Calculated properties

W4Cd3Se8Br6 (P312, No. 149)
functional: r²SCAN+rVV10
volume: 25 Å³ per atom

Cu2RbP (R-3m, No. 166)
functional: r2SCAN
volume: 22 Å³ per atom

Ge2BrF3 (P-3m1)
functional: r²SCAN+rVV10
volume: 18 Å³ per atom

SnAl2O4 (Ama2, No. 40)
functional: r²SCAN+rVV10
volume: 14 Å³ per atom

GaRhHf (P-62m, No. 189)
functional: r2SCAN
volume: 17 Å³ per atom

Ba2CuHg (Fm-3m)
functional: r2SCAN
volume: 34 Å³ per atom

Ba3SbI3 (Pm-3m, No. 221)
functional: r²SCAN+rVV10
volume: 49 Å³ per atom

MgZnO4H4 (P-3m1, No. 164)
functional: HSE06+D3
volume: 8 Å³ per atom